Calculated properties

When Sc4GaGeN (Cmcm) is calculated with r2SCAN, the ε″ (interband, 3 eV) is 11 and the ε″ (interband, 5 eV) is 8.6.
We ran HSE06 on Y3In3ZrTe8 (R-3m) and found that its calculated Eg (with SOC) is 0.00 eV.
When Rb2AgF3 (C2/c) is calculated with r2SCAN, the hole effective mass along the c axis is 2.8 m0.
When Sr6Pd3Au (P2_1/m) is calculated with r2SCAN, the maximum ρλ over the transport axes is 65.5 ×10⁻¹⁶ Ω m².